Calculated properties

When NiRuSi<sub>2</sub> (P2<sub>1</sub>) (+0.8% (100) biaxial strain) is calculated with LDA, the elastic strain energy is 1.702 meV atom⁻¹ and the average in-plane stress (σ<sub>xx</sub> + σ<sub>yy</sub>)/2 (tensile > 0) is 3.034 GPa.
We ran GGA-PBEsol on O<sub>6</sub>SbTlZr<sub>2</sub> (Amm2) and found that its formation energy per atom is -2.50 eV/atom.